Calculated properties

a free-standing (101) film of 6 cation layers cut from tetragonal (P42/nmc) Hf0.5Zr0.5O2, indexed on a 3.6 × 3.6 × 5.2 Å cell, Hf and Zr in alternate planes, with 2 H2O taken up on each face, doped with 2 N for O and 1 O vacancy per 45 Å² cell, dopants in the second cation layer at the face with the higher vacuum level before doping by r²SCAN+rVV10 (remark: not checked against measurements; includes a lasting rearrangement of the host) -> mean bond-vector change far from the dopant atoms 0.02 Å